Calculations on In3WTe2 [I4/mmm] with HSE06 (remark: doubtful: the cell is unstable against strain in DFT) yield a second-order elastic constant C$_{11}$ of 38.32 GPa, a second-order elastic constant C$_{12}$ of 128.5 GPa, a second-order elastic constant C$_{13}$ of 6.56 GPa, a second-order elastic constant C$_{33}$ of 14.77 GPa and a second-order elastic constant C$_{44}$ of 7.90 GPa.
Calculations on ZnCuTeF [P4/nmm] with PET-MAD-S 1.6 (machine-learned potential) yield a second-order elastic constant C$_{11}$ of 104.0 GPa, a second-order elastic constant C$_{12}$ of 68.71 GPa, a second-order elastic constant C$_{13}$ of 35.92 GPa, a second-order elastic constant C$_{33}$ of 115.4 GPa and a second-order elastic constant C$_{44}$ of -32.64 GPa.
Calculations on NaKH$_{2}$ [R3m] with LDA (remark: doubtful: the cell is unstable against strain in DFT) yield a second-order elastic constant C$_{11}$ of 35.40 GPa, a second-order elastic constant C$_{12}$ of 13.82 GPa, a second-order elastic constant C$_{13}$ of 3.24 GPa, a second-order elastic constant C$_{33}$ of 68.37 GPa and a second-order elastic constant C$_{44}$ of -6.37 GPa.
With SevenNet-0 (machine-learned potential), we obtain for RhAg$_{2}$CuAl$_{4}$ [P3m1] a second-order elastic constant C$_{11}$ of -153.1 GPa, a second-order elastic constant C$_{12}$ of 409.6 GPa, a second-order elastic constant C$_{13}$ of 82.85 GPa, a second-order elastic constant C$_{33}$ of 155.7 GPa and a second-order elastic constant C$_{44}$ of -24.19 GPa.
With PET-MAD-S 1.6 (machine-learned potential), we obtain for CdGaSn$_{2}$ [P4/mmm] a second-order elastic constant C$_{11}$ of 69.19 GPa, a second-order elastic constant C$_{12}$ of 45.40 GPa, a second-order elastic constant C$_{13}$ of 44.85 GPa, a second-order elastic constant C$_{33}$ of 48.79 GPa and a second-order elastic constant C$_{44}$ of 5.88 GPa.
With PBEsol, we obtain for Au$_{2}$AgGa [I4/mmm] (remark: doubtful: the cell is unstable against strain in DFT) a second-order elastic constant C$_{11}$ of 119.8 GPa, a second-order elastic constant C$_{12}$ of 154.8 GPa, a second-order elastic constant C$_{13}$ of 123.0 GPa, a second-order elastic constant C$_{33}$ of 144.6 GPa and a second-order elastic constant C$_{44}$ of 28.78 GPa.
Calculations on NiSiP [F-43m] with LDA (remark: doubtful: the cell is unstable against strain in DFT) yield a second-order elastic constant C$_{11}$ of 183.4 GPa, a second-order elastic constant C$_{12}$ of 144.6 GPa and a second-order elastic constant C$_{44}$ of -32.92 GPa.
With PET-MAD-S 1.6 (machine-learned potential), we obtain for CaZnO2 [P-4m2] (remark: doubtful: the cell is unstable against strain in DFT) a second-order elastic constant C$_{11}$ of 170.9 GPa, a second-order elastic constant C$_{12}$ of 185.2 GPa, a second-order elastic constant C$_{13}$ of 76.67 GPa, a second-order elastic constant C$_{33}$ of 65.20 GPa and a second-order elastic constant C$_{44}$ of 20.82 GPa.
With BEEF-vdW, we obtain for YLaInSn [F-43m] (remark: doubtful: the cell is unstable against strain in DFT) a second-order elastic constant C$_{11}$ of 49.48 GPa, a second-order elastic constant C$_{12}$ of 54.76 GPa and a second-order elastic constant C$_{44}$ of 23.58 GPa.
With PBEsol, we obtain for Sr$_{2}$NaO$_{2}$Br [R-3m] a second-order elastic constant C$_{11}$ of 81.25 GPa, a second-order elastic constant C$_{12}$ of 35.15 GPa, a second-order elastic constant C$_{13}$ of 26.35 GPa, a second-order elastic constant C$_{33}$ of 93.36 GPa and a second-order elastic constant C$_{44}$ of 0.26 GPa.
Calculations on TiCu2Co2 [I4/mmm] with MACE-MPA-0 (machine-learned potential) (remark: doubtful: the cell is unstable against strain in DFT) yield a second-order elastic constant C$_{11}$ of 135.8 GPa, a second-order elastic constant C$_{12}$ of 177.4 GPa, a second-order elastic constant C$_{13}$ of 133.3 GPa, a second-order elastic constant C$_{33}$ of 179.2 GPa and a second-order elastic constant C$_{44}$ of 79.73 GPa.
With PET-OMAD-S (machine-learned potential), we obtain for PbSiAs$_{2}$ [I-42d] (remark: doubtful: the cell is unstable against strain in DFT) a second-order elastic constant C$_{11}$ of 94.57 GPa, a second-order elastic constant C$_{12}$ of 59.16 GPa, a second-order elastic constant C$_{13}$ of 37.57 GPa, a second-order elastic constant C$_{33}$ of 33.93 GPa and a second-order elastic constant C$_{44}$ of 9.60 GPa.